Relaxed structures from a DFT study of an N vacancy near the interface of Al2SiO5 on GaN(0001)

They can include metastable forms and reference structures, such as a clean host or a free molecule. Learned potentials proposed many of the starting structures, and made any amorphous part.

A periodic cell (Al30Ga75H4N74O76Si15, charge -1), relaxed in r2SCAN:
274
Lattice="11.4785 0 0 -0.4415 11.47 0 0.5053 -0.5656 23.5528" pbc="T T T"
N 0.503 1.694 0.03
N 2.759 4 0.046
N 4.95 6.335 0.044
N 10.416 7.808 0.004
N 3.596 0.934 0.064
N 11.128 4.736 0.092
N 8.067 5.586 0.096
N 7.251 8.648 0.086
N 9.411 10.872 0.052
Ga 8.457 0.703 0.496
Ga 5.384 1.514 0.537
Ga 7.6 3.745 0.562
Ga 4.537 4.546 0.608
Ga 1.451 5.322 0.57
Ga 3.542 7.551 0.64
Ga 5.832 9.849 0.589
Ga 2.812 10.572 0.596
Ga 2.273 2.245 0.66
Ga 10.679 2.979 0.666
Ga 9.867 6.045 0.655
Ga 6.692 6.869 0.654
Ga 0.791 8.214 0.655
Ga 9.024 9.057 0.67
Ga -0.283 11.374 0.653
N 8.483 0.685 2.484
N 5.41 1.457 2.514
N 7.621 3.75 2.535
N 2.309 2.214 2.603
N 10.7 2.97 2.612
N 4.533 4.513 2.582
N 1.449 5.3 2.583
N 9.832 6.059 2.606
N 6.745 6.822 2.609
N 3.652 7.579 2.633
N 0.576 8.343 2.622
N 8.977 9.101 2.609
N 5.853 9.892 2.553
N 2.768 10.629 2.565
N -0.319 11.387 2.594
Ga 6.73 0.195 3.181
Ga 3.649 0.939 3.195
Ga 0.551 1.7 3.233
Ga 8.923 2.465 3.18
Ga 5.853 3.24 3.175
Ga 2.766 4.011 3.196
Ga 11.162 4.772 3.195
Ga 8.062 5.535 3.2
Ga 4.973 6.299 3.203
Ga 1.895 7.066 3.248
Ga 10.299 7.834 3.239
Ga 7.185 8.611 3.195
Ga 4.092 9.363 3.21
Ga 1.012 10.12 3.229
Ga 9.38 10.899 3.194
N 6.735 0.188 5.146
N 8.935 2.465 5.141
N 5.848 3.235 5.139
N 3.641 0.939 5.161
N 0.554 1.696 5.191
N 2.758 3.994 5.164
N 11.157 4.762 5.157
N 8.06 5.528 5.16
N 4.967 6.294 5.163
N 1.88 7.064 5.203
N 10.279 7.836 5.193
N 7.175 8.603 5.159
N 4.084 9.366 5.173
N 1 10.13 5.189
N 9.382 10.894 5.155
Ga 11.585 -0.085 5.824
Ga 8.5 0.69 5.79
Ga 5.403 1.459 5.779
Ga 2.322 2.214 5.81
Ga 10.702 2.98 5.777
Ga 7.612 3.739 5.773
Ga 4.524 4.513 5.78
Ga 1.442 5.273 5.796
Ga 9.834 6.039 5.774
Ga 6.727 6.81 5.776
Ga 3.656 7.573 5.8
Ga 0.569 8.349 5.826
Ga 8.94 9.108 5.793
Ga 5.846 9.872 5.795
Ga 2.763 10.63 5.825
N 8.507 0.687 7.744
N 5.388 1.461 7.732
N 10.706 2.976 7.736
N 7.61 3.733 7.73
N 4.511 4.511 7.736
N 1.442 5.273 7.749
N 9.84 6.037 7.723
N 6.715 6.802 7.73
N 11.572 -0.094 7.795
N 2.313 2.204 7.785
N 3.654 7.565 7.75
N 0.576 8.361 7.785
N 8.938 9.097 7.751
N 5.837 9.87 7.752
N 2.754 10.619 7.793
Ga 6.726 0.197 8.344
Ga 8.06 5.535 8.31
Ga 3.647 0.923 8.414
Ga 0.53 1.697 8.392
Ga 8.946 2.472 8.371
Ga 5.829 3.247 8.363
Ga 2.759 4.004 8.393
Ga 11.159 4.758 8.357
Ga 4.953 6.283 8.402
Ga 1.897 7.058 8.385
Ga 10.281 7.824 8.358
Ga 7.164 8.583 8.368
Ga 4.077 9.329 8.426
Ga 9.356 10.868 8.425
Ga 0.996 10.141 8.47
N 8.075 5.545 10.239
N 6.717 0.224 10.269
N 8.953 2.486 10.335
N 5.818 3.26 10.31
N 11.169 4.75 10.311
N 1.899 7.052 10.32
N 10.307 7.808 10.297
N 7.148 8.568 10.31
N 3.641 0.911 10.388
N 0.507 1.688 10.36
N 2.744 4.001 10.365
N 4.941 6.257 10.363
N 4.073 9.297 10.38
N 9.31 10.854 10.405
N 0.981 10.171 10.485
Ga 7.601 3.789 10.849
Ga 5.407 1.461 10.937
Ga 2.29 2.201 10.891
Ga 9.832 6.037 10.853
Ga 6.719 6.777 10.893
Ga 0.581 8.321 10.932
Ga 5.846 9.882 10.898
Ga 11.487 -0.07 11.047
Ga 8.443 0.712 10.964
Ga 10.703 3 10.976
Ga 4.505 4.503 11.042
Ga 1.436 5.3 10.953
Ga 8.915 9.014 11.009
Ga 3.64 7.523 11.111
Ga 2.817 10.585 11.119
H 9.036 8.653 12.486
O 5.984 10.35 12.609
O 7.565 3.824 12.696
O 9.785 5.663 12.7
O 6.836 6.408 12.681
O 0.94 8.19 12.738
O 8.342 1.082 12.835
O 5.453 1.801 12.797
O 2.23 2.078 12.755
O 11.074 0.36 12.899
O 11.1 3.142 12.887
O 4.169 4.143 12.904
O 1.179 5.451 12.852
O 3.558 7.077 12.887
O 3.29 10.409 12.887
Al 7.104 2.258 13.413
Al 0.609 1.756 13.516
Al 11.137 4.821 13.476
Al 8.181 5.428 13.502
Al 3.866 2.216 13.607
Al 2.151 6.642 13.79
Al 9.491 0.167 13.886
O 8.115 10.082 13.999
Si 6.429 10.073 14.095
Si 0.533 8.818 14.17
Al 6.351 7.037 14.296
Si 4.286 4.742 14.435
O 1.314 10.203 14.44
Si 2.862 10.772 14.384
O 10.476 8.898 14.466
O 3.461 0.87 14.646
O 8.127 7.043 14.618
O 5.921 8.642 14.62
O 5.564 5.58 14.835
O 8.703 4.479 14.883
Al 8.823 8.642 14.861
O 7.07 2.402 15.081
O 4.085 3.234 15.132
O 2.947 5.485 15.062
O 1.125 7.526 15.053
O 6.449 -0.289 15.159
O 0.771 1.658 15.186
O 11.167 5.212 15.246
O 9.695 0.722 15.471
O 3.534 10.241 15.842
Si 9.737 4.715 16.022
Al 11.549 6.72 16.411
O 8.631 9.277 16.419
Al 1.047 0.754 16.57
Si 6.638 2.436 16.581
Al 5.604 -0.385 16.662
O 5.278 1.507 16.844
Al 3.594 2.377 16.757
O 10.087 3.294 16.779
O 1.771 3.465 16.916
Al 2.775 5 16.919
O 0.774 10.508 16.892
Al 9.468 1.36 17.013
O 9.699 6.061 16.966
O 6.57 3.885 17.232
O 2.669 0.936 17.297
O 1.489 6.17 17.299
O 11.135 8.103 17.4
Al 2.642 10.589 17.4
O 7.744 1.599 17.516
Al 11.697 3.194 17.642
O 3.971 6.629 17.552
O 3.985 3.873 17.748
O 6.764 6.786 17.67
Si 8.134 9.708 17.839
O 6.521 10.138 17.754
O 11.305 1.347 17.86
Si 0.378 9.36 17.995
O 2.011 8.976 18.232
O 4.188 10.782 18.212
O 9.344 -0.272 18.262
Al 8.453 6.718 18.258
Al 2.478 7.254 18.34
Si 5.366 6.917 18.444
Al 5.533 4.094 18.618
O 8.44 8.447 18.814
O 11.265 4.068 19.048
O 4.996 8.301 19.218
Al 5.426 10.065 19.23
O 11.222 10.161 19.206
Al 10.754 0.136 19.261
O 8.807 5.304 19.321
Al 7.507 1.741 19.375
O 9.127 2.544 19.443
O 5.411 5.639 19.513
O 6.173 2.834 19.663
Si 9.781 4.093 19.696
O 2.287 6.368 19.768
O 6.987 0.102 19.933
O 10.755 0.93 20.885
Si 2.969 5.607 20.98
O 11.197 5.884 21.103
O 5.338 10.014 21.099
O 2.951 9.061 21.209
O 1.721 -0.369 21.308
O 1.496 2.772 21.335
O 10.124 3.703 21.308
O 0.367 8.521 21.337
O 8.005 9.973 21.34
O 7.654 1.902 21.363
O 6.341 7.526 21.385
O 9.366 7.594 21.352
Al 9.442 2.08 21.537
O 4.674 2.294 21.514
O 6.613 4.43 21.544
Si 6.693 10.88 21.482
Si 6.228 2.859 21.563
Al 5.694 5.891 21.579
O 4.056 6.679 21.588
Al 4.57 8.44 21.572
Al 0.932 1.11 21.712
Al 3.242 3.301 21.681
Al 7.875 8.263 21.741
Al 0.357 4.376 21.758
Si 10.866 7.287 21.756
Si 1.554 9.56 21.751
O 1.863 5.368 22.177
H 4.09 0.413 22.595
H 8.562 5.034 22.627
H 9.909 10.246 22.584
N 7.146 -0.33 23.282
N 9.464 1.907 23.443
N 6.346 2.702 23.472
N 4.607 8.733 23.523
N 1.535 9.523 23.54

A periodic cell (Al30Ga75H4N74O76Si15, charge -1), relaxed in r2SCAN:
274
Lattice="11.4785 0 0 -0.4415 11.47 0 0.5053 -0.5656 23.5528" pbc="T T T"
N 0.485 1.717 0.023
N 10.362 7.825 0.002
N 4.055 9.299 0.005
N 0.983 10.106 -0.001
N 9.365 10.876 0.042
N 3.569 0.931 0.079
N 2.738 3.991 0.117
N 11.135 4.77 0.06
N 8.04 5.587 0.101
N 7.183 8.623 0.071
Ga 8.429 0.721 0.48
Ga 5.361 1.507 0.54
Ga 7.592 3.748 0.571
Ga 4.525 4.534 0.628
Ga 1.438 5.34 0.599
Ga 9.84 6.051 0.641
Ga 6.622 6.845 0.622
Ga 3.499 7.535 0.627
Ga 5.797 9.847 0.596
Ga 2.766 10.578 0.614
Ga -0.332 11.397 0.648
Ga 2.249 2.235 0.691
Ga 10.669 3.011 0.653
Ga 0.724 8.235 0.668
Ga 8.956 9.06 0.655
N 8.455 0.693 2.474
N 5.386 1.454 2.519
N 7.603 3.75 2.542
N 2.285 2.21 2.626
N 10.681 2.983 2.603
N 4.516 4.511 2.596
N 1.425 5.304 2.602
N 9.807 6.062 2.597
N 6.704 6.816 2.588
N 3.621 7.574 2.621
N 0.544 8.351 2.628
N 8.938 9.103 2.597
N 5.825 9.893 2.556
N 2.736 10.631 2.578
N -0.354 11.397 2.59
Ga 6.708 0.195 3.182
Ga 3.628 0.938 3.208
Ga 0.521 1.707 3.24
Ga 8.906 2.468 3.178
Ga 5.836 3.237 3.182
Ga 2.744 4.012 3.205
Ga 11.135 4.779 3.203
Ga 8.033 5.54 3.191
Ga 4.943 6.299 3.211
Ga 10.262 7.838 3.234
Ga 7.151 8.602 3.188
Ga 4.062 9.359 3.207
Ga 0.978 10.13 3.234
Ga 9.346 10.9 3.188
Ga 1.866 7.073 3.254
N 6.717 0.188 5.146
N 8.918 2.466 5.14
N 5.831 3.235 5.145
N 3.624 0.939 5.171
N 0.532 1.699 5.195
N 2.739 3.995 5.171
N 11.136 4.765 5.163
N 8.039 5.532 5.154
N 4.945 6.296 5.168
N 1.859 7.069 5.207
N 10.256 7.839 5.189
N 7.152 8.601 5.154
N 4.063 9.365 5.171
N 0.977 10.135 5.191
N 9.36 10.895 5.151
Ga 11.562 -0.083 5.828
Ga 8.482 0.692 5.791
Ga 5.387 1.459 5.786
Ga 2.303 2.215 5.815
Ga 10.683 2.983 5.784
Ga 7.596 3.742 5.773
Ga 4.507 4.513 5.785
Ga 1.423 5.276 5.799
Ga 9.812 6.044 5.776
Ga 6.708 6.81 5.778
Ga 3.636 7.575 5.806
Ga 0.545 8.353 5.827
Ga 8.917 9.11 5.792
Ga 5.827 9.871 5.794
Ga 2.743 10.63 5.828
N 8.494 0.689 7.746
N 5.377 1.463 7.737
N 10.692 2.978 7.74
N 7.598 3.735 7.731
N 4.5 4.513 7.74
N 9.826 6.041 7.724
N 6.703 6.802 7.731
N 11.558 -0.092 7.798
N 2.299 2.205 7.789
N 1.43 5.275 7.75
N 3.642 7.566 7.754
N 0.561 8.364 7.786
N 8.924 9.1 7.75
N 5.824 9.871 7.751
N 2.74 10.62 7.796
Ga 6.714 0.198 8.349
Ga 8.048 5.537 8.316
Ga 3.636 0.925 8.417
Ga 0.518 1.698 8.396
Ga 8.933 2.474 8.376
Ga 5.819 3.248 8.368
Ga 2.747 4.006 8.396
Ga 11.146 4.761 8.358
Ga 4.942 6.285 8.407
Ga 1.883 7.061 8.387
Ga 10.267 7.827 8.361
Ga 7.152 8.583 8.369
Ga 4.065 9.331 8.428
Ga 9.343 10.87 8.429
Ga 0.983 10.142 8.474
N 8.069 5.548 10.245
N 6.71 0.224 10.274
N 8.945 2.487 10.34
N 5.813 3.262 10.315
N 11.163 4.751 10.311
N 1.893 7.054 10.32
N 10.301 7.812 10.3
N 7.141 8.567 10.309
N 3.636 0.914 10.39
N 0.501 1.689 10.363
N 2.739 4.003 10.366
N 4.938 6.259 10.368
N 4.067 9.298 10.38
N 9.305 10.856 10.409
N 0.975 10.171 10.49
Ga 5.403 1.464 10.944
Ga 2.285 2.204 10.893
Ga 7.595 3.792 10.857
Ga 9.829 6.039 10.854
Ga 6.715 6.779 10.906
Ga 0.576 8.321 10.939
Ga 5.84 9.88 10.9
Ga 8.436 0.711 10.972
Ga 10.696 3.001 10.979
Ga 4.499 4.505 11.045
Ga 1.431 5.301 10.953
Ga 8.907 9.016 11.013
Ga 11.481 -0.068 11.053
Ga 3.634 7.525 11.113
Ga 2.812 10.588 11.118
H 9.026 8.659 12.49
O 6.011 10.331 12.611
O 7.57 3.829 12.705
O 9.799 5.669 12.701
O 6.85 6.419 12.695
O 0.948 8.178 12.743
O 8.349 1.081 12.842
O 5.461 1.805 12.805
O 2.233 2.087 12.755
O 11.081 0.363 12.906
O 11.101 3.144 12.885
O 4.173 4.144 12.909
O 1.188 5.447 12.851
O 3.562 7.079 12.887
O 3.313 10.418 12.879
Al 7.114 2.259 13.422
Al 0.615 1.763 13.517
Al 11.148 4.821 13.48
Al 8.198 5.435 13.505
Al 3.87 2.224 13.611
Al 2.158 6.638 13.791
Al 9.501 0.17 13.898
O 8.131 10.082 14.018
Si 6.446 10.07 14.102
Si 0.549 8.815 14.174
Al 6.376 7.039 14.323
Si 4.294 4.746 14.438
O 1.335 10.199 14.427
Si 2.88 10.776 14.376
O 10.492 8.908 14.463
O 3.462 0.874 14.639
O 8.153 7.048 14.626
O 5.939 8.644 14.642
O 5.577 5.58 14.838
O 8.746 4.483 14.875
Al 8.846 8.647 14.88
O 7.112 2.4 15.092
O 4.1 3.239 15.14
O 2.957 5.489 15.065
O 1.142 7.526 15.064
O 6.463 -0.279 15.151
O 0.778 1.682 15.19
O 11.215 5.198 15.253
O 9.713 0.723 15.484
O 3.556 10.248 15.831
Si 9.778 4.718 16.017
Al 0.116 6.719 16.44
O 8.682 9.292 16.439
Al 1.062 0.764 16.563
Si 6.665 2.433 16.588
Al 5.631 -0.376 16.662
O 5.298 1.511 16.839
Al 3.614 2.39 16.77
O 10.105 3.3 16.79
O 1.801 3.483 16.925
Al 2.818 5.018 16.938
O 9.749 6.073 16.948
O 0.791 10.517 16.871
Al 9.485 1.368 17.023
O 6.597 3.882 17.234
O 2.683 0.947 17.292
O 1.534 6.187 17.354
O 11.164 8.11 17.411
Al 2.666 10.606 17.383
O 7.762 1.593 17.535
O 4.01 6.576 17.513
O 6.83 6.845 17.501
Al 0.246 3.203 17.641
O 4.009 3.867 17.777
O 6.548 10.161 17.75
O 11.326 1.358 17.861
Si 8.155 9.718 17.853
Si 0.413 9.374 17.983
Al 8.48 6.732 18.205
O 2.05 8.999 18.205
O 4.207 10.795 18.202
O 9.364 -0.265 18.296
Si 5.452 6.92 18.322
Al 2.569 7.292 18.345
Al 5.567 4.084 18.625
O 8.44 8.442 18.821
O 11.283 4.074 19.048
O 5.019 8.29 19.074
Al 5.425 10.037 19.214
O 11.27 10.186 19.195
Al 10.793 0.154 19.263
O 8.835 5.322 19.278
Al 7.505 1.713 19.401
O 5.623 5.684 19.405
O 9.123 2.558 19.469
O 6.163 2.805 19.674
Si 9.79 4.106 19.681
O 2.398 6.542 19.852
O 6.955 0.068 19.96
O 10.789 0.976 20.876
O 4.045 4.779 21.067
O 11.292 5.958 21.101
O 5.297 9.929 21.087
Si 3.075 6.175 21.246
O 2.886 9.056 21.236
O 1.725 -0.333 21.315
O 1.581 2.821 21.319
O 10.158 3.751 21.296
O 7.932 9.868 21.338
O 7.668 1.872 21.367
Al 5.627 5.71 21.446
O 6.178 7.423 21.405
O 9.276 7.485 21.369
O 0.249 8.606 21.366
Al 9.452 2.121 21.52
O 6.74 4.383 21.548
Si 6.645 10.808 21.485
O 4.688 2.278 21.571
Si 6.252 2.834 21.583
Al 0.963 1.164 21.702
Al 0.417 4.428 21.718
Al 7.763 8.159 21.724
Al 4.486 8.377 21.654
Al 3.286 3.335 21.794
Si 10.806 7.311 21.758
Si 1.492 9.591 21.765
O 1.981 5.322 22.153
H 4.059 0.419 22.611
H 8.517 5.016 22.632
H 9.869 10.244 22.575
N 7.114 -0.347 23.273
N 9.459 1.927 23.433
N 6.346 2.694 23.495
N 5.381 5.742 23.527

A periodic cell (Al30Ga75H4N74O76Si15, charge +3), relaxed in HSE06:
274
Lattice="11.4785 0 0 -0.4415 11.47 0 0.5053 -0.5656 23.5528" pbc="T T T"
N 3.628 0.911 0.047
N 0.496 1.707 0.038
N 10.376 7.812 0.041
N 7.291 8.626 0.043
N 1.054 10.142 0.004
N 8.107 5.565 0.111
N 9.432 10.884 0.066
N 5.068 6.321 0.179
Ga 8.479 0.717 0.52
Ga 5.412 1.515 0.528
Ga 10.631 2.967 0.641
Ga 7.566 3.743 0.573
Ga 5.924 9.897 0.551
Ga 2.862 10.567 0.61
Ga 2.297 2.169 0.661
Ga 4.524 4.521 0.659
Ga 9.905 6.009 0.663
Ga 6.855 6.873 0.743
Ga 8.975 9.105 0.709
Ga -0.297 11.438 0.697
Ga 1.325 4.907 0.766
Ga 4.043 7.709 0.824
Ga 0.384 8.604 0.814
N 8.505 0.686 2.485
N 5.43 1.454 2.494
N 7.622 3.752 2.528
N 5.876 9.884 2.521
N 2.322 2.218 2.583
N 10.707 2.986 2.577
N 4.527 4.511 2.594
N 1.446 5.283 2.594
N 9.857 6.048 2.595
N 3.661 7.585 2.639
N 0.593 8.352 2.633
N 8.996 9.104 2.623
N 2.793 10.625 2.56
N -0.299 11.385 2.61
N 6.773 6.829 2.652
Ga 6.75 0.195 3.192
Ga 3.677 0.945 3.21
Ga 8.927 2.467 3.195
Ga 5.867 3.228 3.198
Ga 8.081 5.518 3.238
Ga 7.2 8.626 3.25
Ga 9.393 10.906 3.237
Ga 0.557 1.714 3.251
Ga 2.795 3.982 3.264
Ga 11.133 4.757 3.269
Ga 5.009 6.27 3.264
Ga 1.905 7.06 3.263
Ga 10.275 7.815 3.293
Ga 4.124 9.407 3.266
Ga 1.053 10.164 3.294
N 6.749 0.184 5.136
N 8.951 2.468 5.131
N 5.861 3.238 5.135
N 3.656 0.94 5.152
N 0.567 1.702 5.18
N 2.769 3.995 5.179
N 11.169 4.762 5.178
N 8.079 5.529 5.166
N 4.979 6.297 5.177
N 1.895 7.065 5.177
N 10.296 7.834 5.202
N 7.191 8.61 5.177
N 4.104 9.367 5.182
N 1.022 10.131 5.205
N 9.4 10.895 5.166
Ga 8.513 0.694 5.806
Ga 5.421 1.458 5.793
Ga 2.334 2.207 5.834
Ga 10.712 2.972 5.807
Ga 7.627 3.737 5.792
Ga 4.542 4.509 5.812
Ga 1.455 5.277 5.827
Ga 9.844 6.04 5.816
Ga 6.749 6.814 5.806
Ga 3.669 7.579 5.831
Ga 8.956 9.114 5.83
Ga 5.867 9.878 5.834
Ga 11.599 -0.078 5.851
Ga 0.585 8.35 5.856
Ga 2.786 10.637 5.861
N 8.523 0.689 7.739
N 5.41 1.462 7.724
N 10.721 2.976 7.738
N 7.628 3.735 7.724
N 4.526 4.514 7.739
N 1.455 5.283 7.75
N 9.854 6.042 7.734
N 6.732 6.806 7.735
N 11.593 -0.091 7.795
N 2.328 2.204 7.78
N 3.664 7.575 7.756
N 0.593 8.364 7.787
N 8.956 9.098 7.761
N 5.85 9.868 7.767
N 2.776 10.621 7.801
Ga 8.073 5.534 8.325
Ga 6.745 0.199 8.354
Ga 3.67 0.93 8.419
Ga 0.546 1.699 8.404
Ga 8.96 2.474 8.384
Ga 5.851 3.248 8.367
Ga 2.77 4.007 8.396
Ga 11.17 4.758 8.368
Ga 4.967 6.29 8.407
Ga 1.91 7.064 8.409
Ga 10.299 7.827 8.382
Ga 7.183 8.585 8.391
Ga 9.375 10.873 8.432
Ga 4.092 9.335 8.463
Ga 1.016 10.145 8.486
N 8.088 5.545 10.238
N 6.742 0.22 10.266
N 8.969 2.489 10.332
N 5.841 3.265 10.298
N 2.749 4.006 10.346
N 11.176 4.75 10.303
N 4.955 6.268 10.348
N 1.91 7.057 10.329
N 10.33 7.809 10.307
N 7.169 8.569 10.323
N 3.671 0.925 10.37
N 0.526 1.692 10.356
N 4.085 9.305 10.418
N 9.335 10.857 10.393
N 1.006 10.176 10.482
Ga 5.443 1.466 10.918
Ga 2.312 2.205 10.87
Ga 7.619 3.792 10.858
Ga 1.437 5.298 10.943
Ga 9.844 6.036 10.854
Ga 6.734 6.774 10.888
Ga 0.6 8.331 10.948
Ga 5.87 9.886 10.915
Ga 11.509 -0.068 11.035
Ga 8.469 0.711 10.954
Ga 10.718 3.002 10.974
Ga 4.518 4.51 10.999
Ga 8.941 9.022 11.008
Ga 3.653 7.512 11.118
Ga 2.832 10.616 11.125
H 9.107 8.695 12.496
O 6.032 10.36 12.622
O 2.283 2.039 12.73
O 7.596 3.812 12.703
O 9.773 5.651 12.688
O 6.818 6.375 12.665
O 8.39 1.061 12.819
O 5.516 1.796 12.778
O 4.177 4.152 12.836
O 1.131 5.478 12.822
O 0.99 8.245 12.753
O 11.115 0.347 12.881
O 11.13 3.142 12.874
O 3.566 7.031 12.891
O 3.272 10.652 12.916
Al 7.167 2.241 13.406
Al 0.643 1.751 13.482
Al 3.926 2.236 13.505
Al 11.114 4.819 13.472
Al 8.179 5.428 13.495
Al 2.132 6.627 13.75
Al 9.543 0.154 13.857
O 8.183 10.06 14.025
Si 6.494 10.061 14.094
Si 0.595 8.837 14.199
Al 6.334 7.048 14.251
Si 4.278 4.759 14.366
Si 2.865 10.877 14.435
O 1.367 10.211 14.53
O 8.111 7.036 14.579
O 5.94 8.65 14.607
O 10.542 8.802 14.553
O 3.544 0.997 14.761
O 5.48 5.657 14.829
O 8.699 4.531 14.913
Al 8.858 8.597 14.852
O 4.261 3.227 15.004
O 2.828 5.296 14.983
O 0.865 1.644 15.126
O 7.248 2.35 15.083
O 1.227 7.541 15.054
O 6.561 -0.325 15.195
O 11.136 5.282 15.241
O 9.747 0.703 15.447
O 3.577 10.343 15.861
Si 9.708 4.845 16.052
Al 11.547 6.8 16.336
Al 3.885 2.125 16.392
O 8.596 9.091 16.465
Si 6.774 2.405 16.556
Al 5.22 10.984 16.647
Al 1.137 1.182 16.711
Al 2.384 4.634 16.685
O 5.462 1.415 16.806
Al 9.43 1.033 17.036
O 9.923 3.579 17.034
O 9.695 6.228 16.957
O 0.748 10.838 17.002
O 1.309 3.286 17.053
O 6.496 3.832 17.2
O 1.498 6.094 17.192
O 2.811 1.082 17.324
O 4.085 7.239 17.262
O 11.286 8.215 17.329
O 3.791 3.757 17.439
Al 2.662 10.75 17.402
O 7.829 1.608 17.583
O 6.74 6.757 17.782
O 6.528 10.051 17.787
Al 11.353 3.236 17.942
Al 2.479 7.423 17.917
Si 0.414 9.536 17.929
Si 8.124 9.597 17.861
O 11.111 1.398 17.976
O 2.039 9.149 18.096
O 9.35 -0.401 18.237
Al 8.446 6.76 18.232
O 4.239 10.808 18.225
Si 5.292 7.111 18.303
Al 5.276 3.991 18.414
O 8.438 8.416 18.922
O 4.852 5.654 19.188
O 11.223 10.15 19.242
Al 10.71 0.084 19.291
O 8.734 5.385 19.34
Al 5.451 10.109 19.255
Al 7.397 1.782 19.385
O 5.078 8.317 19.409
O 11.185 4.075 19.461
O 2.444 6.816 19.521
O 9.007 2.607 19.593
O 5.994 2.829 19.594
Si 9.566 4.145 19.804
O 7.113 0.084 19.962
Si 3.474 5.878 20.199
O 3.037 4.423 20.591
O 10.647 0.936 20.905
O 5.38 10.047 21.128
O 1.709 -0.359 21.326
O 9.477 7.296 21.35
O 2.978 9.07 21.282
O 7.509 1.973 21.363
O 1.355 2.692 21.358
O 9.875 3.868 21.444
O 6.311 4.445 21.432
O 0.334 5.926 21.401
O 6.429 7.462 21.41
Al 4.626 8.428 21.417
O 0.333 8.583 21.418
O 8.073 9.882 21.368
Al 9.307 2.131 21.523
O 4.574 2.197 21.523
Si 6.079 2.852 21.528
Al 11.708 4.197 21.483
O 4.114 6.598 21.521
Si 6.778 10.821 21.485
Al 0.809 1.04 21.733
Al 3.11 3.11 21.668
Al 8.014 8.15 21.655
Si 1.569 9.58 21.744
Si 11.002 7.24 21.8
Al 5.75 5.957 21.904
H 4.125 0.386 22.58
H 8.634 5.033 22.647
H 9.923 10.25 22.6
N 7.206 -0.323 23.269
N 9.426 1.919 23.422
N 6.296 2.73 23.457
N 3.242 3.439 23.535
N 11.662 4.163 23.494
N 4.664 8.744 23.473
